| Crystal | System | Method | Remark | ¹⁷O quadrupolar coupling constant C_Q [MHz] | Quadrupolar asymmetry |
|---|---|---|---|---|---|
| In₂O₃ in the amorphous phase | O atom (neighbours In at 2.13 Å (which has 4 O), In at 2.16 Å (6 O), In at 2.19 Å (5 O); 2.75 Å from the defect) at interstitial H (charge -1; as H on metal; nearest metals In at 1.8 Å, In at 2.0 Å, In at 3.1 Å, In at 3.2 Å and In at 3.2 Å) | HSE06 on r2SCAN geometries | such values missed their lab check; a learned potential made the glass; usually not the lowest form at this charge | 4.58 | 0.57 |